We ran RPBE ΔSCF on r2SCAN+rVV10 geometries on a Si atom (in C4H12N2Si; bonded to 2 N, and to O and Ir of the surface) of reacted SiH2(NMe2)2 (split into C4H12N2Si (on Ir and O), H (on O) and H (on Ir)) on Ir(111), with a quarter layer of O in fcc hollows (2×2) (coverage 0.98 per nm²) (remark: not checked against measurements; other products may be lower) and found that its core-level Si 2p3/2 binding-energy shift (relative to Si bonded to 2 H and 2 N in gaseous SiH2(NMe2)2, after adding the adsorbate-free surface's work function) is 0.03 eV.
When a Si atom (in Cl5Si2; bonded to 3 Cl and Si) of the adsorbed product of the step O-H* + Si2Cl6 → O-Si(SiCl3)Cl2* + HCl (SiCl3 = trichlorosilyl) on hydroxylated bixbyite In2O3(111), with 3.4 bridging OH per nm² (coverage 0.56 per nm²) is calculated with HSE06 ΔSCF on r2SCAN+rVV10 geometries (remark: not checked against measurements; the product may have lower forms), the ΔE$_B$(Si 2p3/2) relative to Si coordinated by 3 Cl and one Si in Si$_2$Cl$_6$ gas is -2.32 eV.
We ran PBEsol ΔSCF on r2SCAN+rVV10 geometries on a Si atom (in C3H9Si; bonded to 3 C, and to O of the surface) of reacted SiMe3Cl (split into C3H9Si (on O) and Cl (on Zn)) on clean wurtzite ZnO(10$\bar{1}$0) (surface coverage 0.75 nm⁻²) (remark: not checked against measurements; other products may be lower) and found that its ΔE$_B$(Si 2p3/2) relative to Si bound to one Cl and 3 C in gaseous (CH3)3SiCl is -0.87 eV.
We ran r2SCAN ΔSCF on r2SCAN+rVV10 geometries on a Si atom (bonded to O and 3 C) of intact adsorbed SiMe3(OH) on bare Rh(111) (coverage 1.01 per nm²) (remark: not checked against measurements; the hole is probably overscreened in this small cell) and found that its core-level Si 2p3/2 binding-energy shift (relative to Si bonded to O and 3 C in gaseous SiMe3(OH), after adding the adsorbate-free surface's work function) is -0.20 eV and its final-state (screening) part of the Si 2p3/2 shift (relative to Si bonded to O and 3 C in gaseous SiMe3(OH), after adding the adsorbate-free surface's work function) is -1.76 eV.
When a Si atom (in Cl4Si2; bonded to 2 Cl and Si, and to N of the surface; one of 2 alike) of reacted Si2Cl6 (split into Cl4Si2 (on Ga and N) and 2 × Cl (on Ga)) on pristine GaN (10$\bar{1}$0) facet (surface coverage 1.01 nm⁻²) is calculated with r2SCAN ΔSCF on r2SCAN+rVV10 geometries (remark: not checked against measurements; other products may be lower), the ΔE$_B$(Si 2p3/2) relative to Si coordinated by 3 Cl and one Si in Si$_2$Cl$_6$ gas is -1.70 eV, the Si 2p3/2 chemical shift in the initial-state approximation, referenced to silicon bonded to 3 Cl and one Si in the free Si$_2$Cl$_6$ molecule is -0.27 eV and the final-state contribution to the Si 2p3/2 core-level shift relative to Si bonded to 3 Cl and Si in gas-phase Si$_2$Cl$_6$ is -1.43 eV.
When a Si atom (in C7H18NSi, which has no bond to the surface; bonded to N and 3 C) of reacted trimethyl(pyrrolidino)silane (turned into C7H18NSi (with H from the slab, with no bond to the surface)) on hydroxyl-covered anatase TiO$_2$(001) with a terminal OH density of 4.7 × 10¹⁴ cm⁻² (surface coverage 0.78 nm⁻²) is calculated with r2SCAN ΔSCF on r2SCAN+rVV10 geometries (remark: not checked against measurements; the real surface's full reconstruction is left out; other products may be lower), the core-level Si 2p3/2 binding-energy shift (relative to Si bonded to N and 3 C in gaseous SiMe3(NC4H8)) is 1.59 eV, the initial-state part of the Si 2p3/2 shift (relative to Si bonded to N and 3 C in gaseous SiMe3(NC4H8)) is 2.45 eV and the final-state (screening) part of the Si 2p3/2 shift (relative to Si bonded to N and 3 C in gaseous SiMe3(NC4H8)) is -0.86 eV.
When a Si atom (in a molecule with no bond to the surface; bonded to N and 3 C) of intact adsorbed trimethyl(pyrrolidino)silane on Ru(0001), with a full layer of H in fcc hollows (coverage 0.99 per nm²) is calculated with PBEsol ΔSCF on r2SCAN+rVV10 geometries (remark: not checked against measurements; the hole is probably overscreened in this small cell), the core-level Si 2p3/2 binding-energy shift (relative to Si bonded to N and 3 C in gaseous SiMe3(NC4H8), after adding the adsorbate-free surface's work function) is -0.58 eV.
We ran RPBE ΔSCF on r2SCAN+rVV10 geometries on a Si atom (in C2H6FSi; bonded to F and 2 C, and to 2 Mo of the surface) of reacted SiMe3F (split into C2H6FSi (on Mo) and CH3 (on Mo)) on bare Mo(110) (coverage 0.89 per nm²) (remark: not checked against measurements; other products may be lower) and found that its core-level Si 2p3/2 binding-energy shift (relative to Si bonded to F and 3 C in gaseous SiMe3F, after adding the adsorbate-free surface's work function) is -1.92 eV.
We ran PBEsol ΔSCF on r2SCAN+rVV10 geometries on a Si atom (in C4H12NO3Si; bonded to H, O and N, and to O of the surface) of the adsorbed product of the step O-SiH2(NHtBu)* + O3 → O-SiH(NHtBu)(OOOH)* (earlier: SiH2(NHtBu)2 binds at O-H and loses NHtBu as tBuNH2) on α-cristobalite SiO$_2$(101) surface with 4.9 single silanol groups per nm² (surface coverage 0.61 nm⁻²) (remark: not checked against measurements; the product may have lower forms) and found that its core-level Si 2p3/2 binding-energy shift (relative to Si bonded to 2 H and 2 N in gaseous SiH2(NHtBu)2) is 1.48 eV.
When a Si atom (in Cl3Si; bonded to 3 Cl, and to 3 Pd of the surface) of reacted SiHCl3 (split into Cl3Si (on Pd) and H (on Pd)) on bare (111)-oriented palladium surface (surface coverage 0.95 nm⁻²) is calculated with PBEsol ΔSCF on r2SCAN+rVV10 geometries (remark: not checked against measurements; other products may be lower), the work-function-corrected Si 2p3/2 binding-energy shift (φ of the adsorbate-free surface added) relative to Si coordinated by H and 3 Cl in the free SiHCl$_3$ molecule is -2.94 eV.
We ran HSE06 ΔSCF on r2SCAN+rVV10 geometries on a Si atom (in C6H16NSi; bonded to 2 H and N, and to Cl of the surface) of reacted SiH3(NiPr2) (split into C6H16ClNSi (with Cl from the slab, with no bond to the surface) and H (on Ge)) on Si$_{0.5}$Ge$_{0.5}$(100)-(2×1):Cl with one Cl per dimer atom (surface coverage 0.82 nm⁻²) (remark: not checked against measurements; one random arrangement of the alloy; other products may be lower) and found that its Si 2p3/2 binding energy shift relative to Si bonded to 3 H and N in gas-phase SiH$_3$(NiPr$_2$) is 0.02 eV.
When a Si atom (bonded to H and 3 N) of intact adsorbed SiH(NMe2)3 on bare (110)-oriented tungsten surface (surface coverage 0.88 nm⁻²) is calculated with r2SCAN ΔSCF on r2SCAN+rVV10 geometries (remark: not checked against measurements; at best metastable, as a reacted form is lower), the core-level Si 2p3/2 binding-energy shift (relative to Si bonded to H and 3 N in gaseous SiH(NMe2)3, after adding the adsorbate-free surface's work function) is 0.32 eV, the initial-state part of the Si 2p3/2 shift (relative to Si bonded to H and 3 N in gaseous SiH(NMe2)3, after adding the adsorbate-free surface's work function) is 2.95 eV and the final-state (screening) part of the Si 2p3/2 shift (relative to Si bonded to H and 3 N in gaseous SiH(NMe2)3, after adding the adsorbate-free surface's work function) is -2.63 eV.
When a Si atom (bonded to 2 H, and to O and Hf of the surface) of intact adsorbed SiH2 on hydroxylated monoclinic HfO$_2$ ($\bar{1}$11) facet with 2.3 terminal OH and 2.3 μ-OH groups per nm² (surface coverage 0.76 nm⁻²) is calculated with r2SCAN ΔSCF on r2SCAN+rVV10 geometries (remark: not checked against measurements), the ΔE$_B$(Si 2p3/2) relative to Si bound to 2 H in SiH$_2$(g) is -3.38 eV, the initial-state component of the Si 2p3/2 binding energy shift with respect to Si coordinated by 2 H atoms in gaseous SiH$_2$ is -1.09 eV and the Si 2p3/2 final-state shift (screening part only) vs. Si bonded to 2 H in SiH$_2$(g) is -2.29 eV.
We ran HSE06 ΔSCF on r2SCAN+rVV10 geometries on a Si atom (in SiH3; bonded to 3 H, and to Si of the surface) of the adsorbed product of the step Si-H* + SiH3(NiPr2) → Si-SiH3* + HNiPr2 on Si(110):H with a single H on every topmost Si atom (surface coverage 0.80 nm⁻²) (remark: not checked against measurements; the product may have lower forms) and found that its Si 2p3/2 binding energy shift relative to Si bonded to 3 H and N in gas-phase SiH$_3$(NiPr$_2$) is -1.69 eV.
When a Si atom (bonded to 4 O) of intact adsorbed Si(OEt)4 on bare Ge(100), with buckled dimers (p(2×2)) (coverage 0.78 per nm²) is calculated with PBEsol ΔSCF on r2SCAN+rVV10 geometries (remark: not checked against measurements), the core-level Si 2p3/2 binding-energy shift (relative to Si bonded to 4 O in gaseous Si(OEt)4) is 0.23 eV.
We ran r2SCAN ΔSCF on r2SCAN+rVV10 geometries on a Si atom (in Cl3Si; bonded to 3 Cl, and to 3 Co of the surface) of the adsorbed product of the step SiCl4 → SiCl3* + Cl* on bare (0001)-oriented cobalt surface (surface coverage 1.19 nm⁻²) (remark: not checked against measurements; the product may have lower forms) and found that its shift in Si 2p3/2 core ionisation energy (binding energy plus adsorbate-free surface work function) relative to silicon attached to 4 Cl in SiCl$_4$ gas is -3.85 eV, its initial-state Si 2p3/2 binding energy shift (vs. Si bound to 4 Cl in gaseous SiCl$_4$, work function of the adsorbate-free surface added) is -0.96 eV and its final-state (FS) term of the Si 2p3/2 CLS (ref. Si bound to 4 Cl in SiCl$_4$ gas, adsorbate-free surface WF added) is -2.89 eV.